Simulation summary

MgPbLi2P2O8 in P-3, trigonal | PBE | atomic volume: 11.1 Å3/atom